DFT results

We ran r2SCAN on Co2VGe (Fm-3m) and found that its magnetic moment is 0.8 μB/atom.
When SbS2 (C2/m) is calculated with DD-r2SCANH with spin-orbit coupling, the calculated electronic band gap is 1.7 eV.
We ran r2SCAN, against HSE06's band edges on Sc on the Ti site (Sc_Ti) in Y2Ti3O9 (Pnma, #62) and found that its donor transition level below the conduction band minimum is 3.09 eV, its energy of the defect's acceptor level (E_VBM = 0) is 0.79 eV and its depth of the deepest CTL from the closest band edge is 0.79 eV.
We ran r2SCAN+rVV10 on Y4Ga2O (I4/mmm, #139) and found that its modulus of rigidity (G) is 53 GPa and its tensile modulus is 129 GPa.
We ran an optimally tuned hybrid (PBE-based, with a spin-orbit correction) on K2Sb4S7 (C2/c, #15) and found that its calculated lowest direct band gap minus fundamental band gap from the optimally tuned hybrid is 0.23 eV.
When Ta3Al (Cmcm, #63) is calculated with the RPA on formation and cohesion (on r2SCAN's orbitals), the RPA formation energy is -0.16 eV/atom and the E_coh (RPA) is 7.02 eV/atom. Experiment gives Ta3Al (phase not stated) a formation enthalpy of -37.2 kJ/mol (298 K, Knudsen effusion mass spectrometry).
We ran r2SCAN+rVV10 on Ca4BiBr5 (C2/m) and found that its volume per atom is 33 Å³ per atom.
We ran DD-r2SCANH with spin-orbit coupling on Ba3SiO5 (I4/mcm, #140) and found that its calculated electronic band gap is 6.2 eV.
When Ca2PdSi (P2_1/m, #11) is calculated with r2SCAN, the formation enthalpy is -0.7 eV/atom.
When 3R-TaSe2 (R3m) is calculated with r2SCAN+rVV10, the exfoliation energy normalised by in-plane area is 22.35 meV/Å².
We ran r2SCAN on BaTa2O6 (Pbam, #55) and found that its mass density is 7.92 g/cm³, its signed distance to the hull of all other phases (positive above) is -47 meV per atom and its cohesive energy per atom is 7.17 eV/atom. In experiments on BaTa2O6 (hexagonal, P6/mmm), the density is 7.65 g/cm³ (experimental density).
We ran r2SCAN on KCu3O4 (Cmmm) and found that its modulus of rigidity (G) is 32 GPa and its tensile modulus is 81 GPa.
When Sc4CoAs (Pnma, #62) is calculated with r2SCAN, the volume per atom is 19 Å³ per atom.
When the (001) face of SbSeI (Pnma, #62) is calculated with r2SCAN+rVV10, the specific surface energy is 0.3 J/m2.
When a neutral Cu-site vacancy (V_Cu) in BaCu2SnS4 (P3_121, #152) (Cu-rich) is calculated with r2SCAN, the formation energy is 0.6 eV.
When YNi27Si26 (Pm-3m, #221) is calculated with r2SCAN, the formation enthalpy is -0.2 eV/atom.
When LaAl (Cmcm, #63) is calculated with r2SCAN, the formation enthalpy is -0.5 eV/atom.
We ran r2SCAN on a neutral Ba vacancy in C15 Laves phase BaPd2 (Fd-3m) (Ba-rich) and found that its formation energy is 1.2 eV.
We ran HSE06+D3 on Ge4Se9 (Pca21) and found that its calculated direct gap E_g^dir is 2.22 eV, its calculated electronic band gap E_g with SOC included is 2.18 eV, its mass density is 4.67 g/cm³ and its signed distance to the hull of all other phases (positive above) is 14 meV per atom.
We ran r2SCAN+rVV10 on a neutral I-site vacancy (V_I) in LaIn3I6 (P2_1/c, #14) (I-rich) and found that its formation energy is 2.5 eV.
When Y16Hf15SbO56 (R-3m, #166) is calculated with r2SCAN, the volume per atom is 13 Å³ per atom.
When the Ar interstitial (Ar_i) in Mg4Te3S (Pmm2, #25) is calculated with r2SCAN+rVV10, the V(host + one Ar atom) − V(host) is 32.7 Å^3 and the Ar-induced change in net cell magnetic moment (one atom added) is 0.00 μ_B.
When BaSr26O27 (Fm-3m, #225) is calculated with r2SCAN0, the mass density is 5.12 g/cm³ and the signed distance to the hull of all other phases (positive above) is 4 meV per atom.
When AgCuAl2S4 (I-42m, #121) is calculated with r2SCAN, the incompressibility is 81 GPa.
When Rb2NaSbSe4 (I-42m, #121) is calculated with r2SCAN+rVV10, the volume per atom is 31 Å³ per atom.
When the (0001) face of Sr2Mg2Zn15 (R-3m, #166) is calculated with r2SCAN (remark: on the SrZn3 side of (0001), next to Mg, Sr and Zn), the DFT-r2SCAN reaction barrier for N2 dissociation from the adsorbed molecular precursor is 1.78 eV, the r2SCAN activation energy for N2 dissociation from the gas phase is 1.58 eV, the r2SCAN energy of N2 fragments coadsorbed on neighboring sites is -0.16 eV and the N2 dissociation TS energy (r2SCAN) is 1.584 eV.
We ran r2SCAN on HfTa3C2 (P-3m1) and found that its magnetic moment is 0.0 μB/atom.
When Ga4PbSb2Te (I-42m, #121) is calculated with HSE06+D3, the calculated direct gap E_g^dir is 0.46 eV, the calculated electronic band gap E_g with SOC included is 0.15 eV, the mass density is 6.21 g/cm³ and the signed distance to the hull of all other phases (positive above) is 107 meV per atom.
When matlockite-type BaBrF (P4/nmm, #129) is calculated with r2SCAN, the magnetic moment is 0.0 μB/atom.
When the (010) face of BaV2O6 (C222, #21) (atoms: as cut, against: SiC) is calculated with HSE06, as a correction to r2SCAN, the HSE06 ionisation potential (IP) is 5.76 eV and the electron affinity χ calculated with HSE06 is 1.25 eV.
When Cu on the Si site (Cu_Si) in 4H-SiC is calculated with the study of a defect (r2SCAN, against HSE06's band edges), the mid-gap defect formation energy in the most favourable chemical-potential limit is 4.63 eV and the defect formation energy at mid-gap on the lowest-energy site under the most favorable growth conditions is 4.63 eV.
We ran HSE06 on Ag2MgSiTe4 (I-42m) and found that its calculated direct gap E_g^dir is 1.42 eV.